DFT results

We ran PET-MAD-S 1.6 (machine-learned potential) on LaInV2O8 (I-4m2) and found that its lowest zone-center optical phonon frequency (negative if imaginary) is -80.70 cm-1.
We ran MACE-MPA-0 (machine-learned potential) on BaCaHf2O6 (#38) and found that its lowest zone-center optical phonon frequency (negative if imaginary) is -85.17 cm-1.
We ran r2SCAN meta-GGA on Ca2Sc2CAs2 (#187) (ε_[0001] = +1.2%, uniaxial) and found that its lowest zone-center optical phonon frequency (negative if imaginary) is 75.85 cm-1.
When AlCu2GaO4 (#164) is calculated with DFT (PBEsol), the lowest zone-center optical phonon frequency (negative if imaginary) is 60.93 cm-1, the mean electronic dielectric constant ε∞ is 5.787, the long-wavelength index of refraction (isotropic average) is 2.406 and the birefringence (ne − no) is -0.320.
We ran MACE-MPA-0 (machine-learned potential) on CaCdCo5Zn5 (#156) and found that its lowest zone-center optical phonon frequency (negative if imaginary) is 26.66 cm-1.
We ran DFT (PBEsol) on W2O3S3 (#65) and found that its lowest zone-center optical phonon frequency (negative if imaginary) is -66.37 cm-1.
We ran PET-OMAD-S (machine-learned potential) on Nb2WMoSi8 (#35) and found that its lowest zone-center optical phonon frequency (negative if imaginary) is 120.9 cm-1.
We ran MACE-MPA-0 (machine-learned potential) on Fe7Co5Ni2 (#10) and found that its lowest zone-center optical phonon frequency (negative if imaginary) is 85.02 cm-1.
When ordered Cd0.5Zn0.5Te (#160) (-3.6% biaxial strain parallel to (0001)) is calculated with bond-order (force field), the lowest zone-center optical phonon frequency (negative if imaginary) is 60.07 cm-1.
When epsilon-FeSi (P213) (+0.8% uniaxial strain along [111]) is calculated with SevenNet-0 (machine-learned potential), the lowest zone-center optical phonon frequency (negative if imaginary) is 113.0 cm-1.
We ran CHGNet 0.3.0 (machine-learned potential) on HfZrTa2O8 (C222) and found that its lowest zone-center optical phonon frequency (negative if imaginary) is 52.10 cm-1.
When ordered Ga0.2Al0.8P (#44) (at 1 gigapascals) is calculated with DFT (PBEsol), the lowest zone-center optical phonon frequency (negative if imaginary) is 88.07 cm-1, the mean electronic dielectric constant ε∞ is 8.729 and the long-wavelength index of refraction (isotropic average) is 2.955.